{"compound": "Ni2In-type CaH2", "space_group": "P63/mmc", "system": "started as Cmcm", "method": "LDA", "formation energy from the elements [eV per atom]": -0.7, "experimental value": "CaH2 (Pnma): formation enthalpy -186.2 kJ/mol (298 K)"}
{"compound": "Sr2ScTaO6", "space_group": "P4/mmm", "method": "vdW-DF-C09", "remark": "doubtful: it includes the strain energy of another functional's geometry", "formation energy from the elements [eV per atom]": -3.5}
{"compound": "CuGe2P3", "space_group": "Cc", "method": "optPBE-vdW", "formation energy from the elements [eV per atom]": -0.1}
{"compound": "CrIn2Se2S2", "space_group": "Imma", "system": "spins ferromagnetic", "method": "PBEsol", "formation energy from the elements [eV per atom]": -0.5}
{"compound": "Au4B", "space_group": "R-3m", "method": "HSE06", "remark": "doubtful: it includes the strain energy of another functional's geometry", "formation energy from the elements [eV per atom]": 0.3}
{"compound": "Ge5SSe4", "space_group": "I4/m", "method": "LDA", "remark": "doubtful: it includes the strain energy of another functional's geometry", "formation energy from the elements [eV per atom]": -0.3}
{"compound": "Zr2TaMn3", "space_group": "P4/mmm", "method": "MACE-MPA-0 (machine-learned potential)", "formation energy from the elements [eV per atom]": -0.1}
{"compound": "U2RhCd8", "space_group": "P4/mmm", "method": "TM", "remark": "doubtful: it includes the strain energy of another functional's geometry", "formation energy from the elements [eV per atom]": 0.3}
{"compound": "Ba2MnZnO2SeS", "space_group": "P3m1", "method": "SOGGA", "remark": "doubtful: it includes the strain energy of another functional's geometry", "formation energy from the elements [eV per atom]": -1.7}
{"compound": "CuPS2", "space_group": "R3m", "method": "MACE-MPA-0 (machine-learned potential)", "formation energy from the elements [eV per atom]": 0.0}
{"compound": "Ta2WS2Se4", "space_group": "P3m1", "method": "vdW-DF2", "formation energy from the elements [eV per atom]": -0.7}
{"compound": "Ga7NP6", "space_group": "I-4m2", "method": "PBEsol", "formation energy from the elements [eV per atom]": -0.3}